Compound & Space group & System & Theory & Result & observed \\
\hline
rhombohedral BiSbSe$_3$ & #160 & - & r2SCAN+D3(BJ) & calculated band gap 0.38 eV & - \\
(10$\bar{1}$0) δ′-NbN surface & - & 12.8 Å slab & DFT (PBEsol) & work function 3.66 eV & NbN (phase not stated): work function 3.92 eV \\